amorphous InGaZnO4 surface with OH at an areal density of 6.9 nm⁻², C atom (in C6H16HfN2; bonded to 2 H, N and C; one of 2 alike) of the adsorbed product of the step O-H* + O-Hf(NEtMe)3* → (O)2Hf(NEtMe)2* + HNEtMe (earlier: Hf(NEtMe)4 binds at O-H and loses NEtMe as HNEtMe), coverage 0.86 per nm² | HSE06 ΔSCF on r2SCAN+rVV10 geometries (remark: its lab check passed, but had no case like this; one small patch, and a learned potential made the glass; the surface is metastable, as it has a lower form; the product may have lower forms) | BE(C 1s) relative to E_vac of the surface prior to adsorption (single-line experimental calibration) 290.70 eV
copper (#225), cleavage along a (100) plane decorated with B interstitials, 3.92 B per nm² or 1 per 4 primitive cells of the plane, neutral cell, cut between atomic planes 1.79 Å apart | PBEsol on rescaled r2SCAN geometries (remark: not checked against measurements) | change in rigid work of separation per B atom relative to the pure crystal -0.60 eV | rigid-block cohesive strength estimated at the separation of maximum traction in r2SCAN 24.1 GPa | relative change in peak traction compared with the pure crystal, estimated at the r2SCAN peak opening -3.5 %
MoO2(acac)2 adsorbed on Mo(321) precovered with 7.8 H per nm², 1.67 nm² cell, acac: acetylacetonate | RPBE//rev-vdW-DF2 (remark: the same calculation in rev-vdW-DF2 missed its lab check on clean surfaces; an adsorbed state may be short-lived) | shift in adsorption energy vs. the clean surface (positive if weaker) 1.15 eV
rearranged form of bare monoclinic HfO2(001), then modified (added HCl: 0.9 per nm²), recoil ejection of H from the surface, kick along the outward normal to the H atom, which has 1 H-O bond to the surface and is outermost, 1.06 nm² cell at 0 K | r2SCAN (remark: not checked against measurements) | unrelaxed binding energy of H (cost of removal as a neutral atom, all atoms fixed) 5.31 eV